Within HSE06, BiNiPtO6 [P42nm] is found to have a theoretical Eg of 0.93 eV.
CsNa2BS3 [No. 59] was studied in HSE06, where its theoretical Eg equals 3.47 eV.
Within HSE06, CaTiS3 [No. 62] is found to have a theoretical Eg of 1.03 eV.
Within HSE06, MnF3 [P42/mnm] is found to have a theoretical Eg of 3.24 eV.
Within r2SCAN+rVV10, CaSn2S5 [No. 2] is found to have a theoretical Eg of 1.23 eV.
Within HSE06, C7H5ClN4 [P-1] is found to have a theoretical Eg of 3.95 eV.
Within r2SCAN, Y3FeB7 [No. 63] is found to have a theoretical Eg of 0.00 eV.
Within HSE06, TaO(PO4) [No. 9] is found to have a theoretical Eg of 5.30 eV.